Formula; Symmetry; Functional; Calculated smallest direct gap [eV]
CuLiS; P63/mmc; TASK; 1.955